Calculated properties

* Ir3Co3Cr2 (Fmmm, orthorhombic): DFT-PBEsol (remark: doubtful: the cell and its end members may not have kept one structure) energy of mixing from CrIr3 and CrCo3 in the Pm-3m structure 4.364 meV/atom